Crystal & Symmetry & Case & Functional & Remark & Isotropic ²⁹Si hyperfine coupling a [MHz] & Axial ²⁹Si hyperfine coupling b (A∥ = a + 2b) [MHz] \\
\hline
c-silicon & - & substitutional silver atom (AgSi), charge -1, spin 1, about C3v symmetry, nucleus: Si with 4 Si at 2.32 to 2.36 Å, 3.82 Å from the atom with the most spin, mean of 3 alike & r2SCAN on HSE06 geometries & the ground state is unsure; the isotropic part lacks core polarization & -7.22 & -1.25 \\
4H-silicon carbide & P6₃mc & boron replacing carbon (BC), 4H polytype, charge 0, spin 1/2, on the quasi-cubic site of C, about C1 symmetry, nucleus: Si with 4 C at 1.88 to 1.90 Å, 4.77 Å from the atom with the most spin, mean of 2 alike & PBEsol on HSE06 geometries & rough, as it's sensitive to the k-mesh; the isotropic part lacks core polarization & 3.51 & -2.89 \\